tetragonal Ta<sub>3</sub>Si<sub>2</sub> in P4/mbm, neutral vacancy on the tantalum sublattice (V<sub>Ta</sub>) (6-fold site), 30 atoms per supercell / r²SCAN / mean outward shift of the defect site's first shell of neighbours: -0.142 Å / largest shift of a host atom: 0.198 Å
triclinic MgCdZn<sub>8</sub>Te<sub>10</sub> in P1, neutral antisite zinc on the tellurium sublattice (Zn<sub>Te</sub>) (site 8 of 10), 40 atoms per supercell / r²SCAN / mean outward shift of the defect site's first shell of neighbours: -0.008 Å / largest shift of a host atom: 0.326 Å
tetragonal RuPt<sub>4</sub>Pd<sub>3</sub> in I4/mmm, neutral antisite palladium on the ruthenium sublattice (Pd<sub>Ru</sub>), 32 atoms per supercell / r²SCAN / mean outward shift of the defect site's first shell of neighbours: 0.025 Å / largest shift of a host atom: 0.035 Å
monoclinic Na<sub>2</sub>In<sub>2</sub>GeSe<sub>6</sub> in Cc, neutral antisite sodium on the indium sublattice (Na<sub>In</sub>) (site 2 of 2), 44 atoms per supercell / r²SCAN / mean outward shift of the defect site's first shell of neighbours: 0.150 Å / largest shift of a host atom: 0.735 Å
CsK2YI6 in R3, neutral Cs-on-K antisite (site 2 of 2), 30-atom cell / HSE06 / mean outward shift of the defect site's first shell of neighbours: 0.196 Å / largest shift of a host atom: 0.354 Å
orthorhombic YSc<sub>2</sub>RhAl<sub>3</sub>Si<sub>2</sub> in Amm2, neutral antisite yttrium on the aluminum sublattice (Y<sub>Al</sub>) (site 2 of 2), 36 atoms per supercell / r²SCAN / mean outward shift of the defect site's first shell of neighbours: 0.093 Å / largest shift of a host atom: 0.150 Å
orthorhombic ZnP<sub>2</sub>O<sub>4</sub>H<sub>4</sub> in Pmma, neutral vacancy on the zinc sublattice (V<sub>Zn</sub>), 44 atoms per supercell / r2SCAN+D3(BJ) / mean outward shift of the defect site's first shell of neighbours: 0.290 Å / largest shift of a host atom: 0.551 Å
tetragonal ordered LaGa<sub>0.8</sub>Al<sub>0.2</sub> in P4/mmm, neutral vacancy on the gallium sublattice (V<sub>Ga</sub>) (site 1 of 2), 40 atoms per supercell / r²SCAN / mean outward shift of the defect site's first shell of neighbours: -0.035 Å / largest shift of a host atom: 0.068 Å
triclinic W<sub>2</sub>Mo<sub>13</sub> in P-1, neutral vacancy on the molybdenum sublattice (V<sub>Mo</sub>) (site 6 of 7), 30 atoms per supercell / r²SCAN / mean outward shift of the defect site's first shell of neighbours: -0.010 Å / largest shift of a host atom: 0.035 Å
tetragonal RhTiBaP2 in #119, neutral Ti vacancy defect, 25-atom cell / r²SCAN / mean outward shift of the defect site's first shell of neighbours: -0.093 Å / largest shift of a host atom: 0.157 Å
rhombohedral Pb<sub>7</sub>S<sub>5</sub>Se<sub>2</sub> in R-3m, neutral vacancy on the sulfur sublattice (V<sub>S</sub>) (site 3 of 3), 42 atoms per supercell / r²SCAN / mean outward shift of the defect site's first shell of neighbours: -0.077 Å / largest shift of a host atom: 0.085 Å
rhombohedral Ti<sub>2</sub>Fe<sub>3</sub>Ge<sub>2</sub> in R3m, neutral vacancy on the germanium sublattice (V<sub>Ge</sub>) (11-fold site), 28 atoms per supercell / GGA-PBEsol / mean outward shift of the defect site's first shell of neighbours: -0.079 Å / largest shift of a host atom: 0.339 Å